Formula  Symmetry  System  Theory  Remark  Result
HfZrO4  P21/m  neutral O vacancy (site 2 of 4), 24-atom cell, from the pure elements  PBE  -  ΔEf 6.0 eV
GaAlB2N4  P3m1  (11-20) surface, 4.3 Å film  PBE  -  specific surface energy 1.1 J m⁻²
ZrTiO4  Cm  -  PBEsol  -  cell length a 12.66 Å; lattice parameter b 3.894 Å; unit-cell edge length c 9.007 Å; ∠(a, c) of the conventional cell 134.5 °
Zn5S3Se2  I-4m2  point defect Bi_Zn (next to 4 S), 1 in 25  PBEsol+D3(BJ)  doubtful: it includes the strain energy of another functional's geometry  energy of substitution 3.1 eV
CaH2GeO4  I-42d  -  LAK  -  electron band mass 0.42 mₑ
CdSiBi2  I-42d  (110) facet, 9.2 Å film  r2SCAN  -  E_vac − E_VBM 4.4 eV
AlB2N2P  Imm2  (100) facet, 5.3 Å film  PBEsol  -  E_vac − E_VBM 4.4 eV
HfTi2CN2  P-3m1  point defect V_Ti^{×}, 24-atom cell  PBEsol  -  average displacement of first-nearest-neighbor atoms away from the defect site 0.076 Å; maximum host-atom displacement 0.099 Å
GeSi7  R3  -  GFN1-xTB (tight binding)  -  mean atomic volume 20 Å^3/atom
AlGaO3  Cm  -  PBE  -  cell length a 12.22 Å; lattice parameter b 3.011 Å; unit-cell edge length c 5.772 Å; ∠(a, c) of the conventional cell 103.8 °
Zn4MgO5  I-4m2  point defect Al_Zn (site 2 of 2), 12.5% Al  PBEsol  -  cell length a 3.235 Å; unit-cell edge length c 22.63 Å; ⟨d⟩ from the doped site to its 4 NNs 1.803 Å; relative variation of the volume per atom -0.033 %
Hf2SrBaO6  Cmmm  -  r2SCAN  -  electron band mass 0.50 mₑ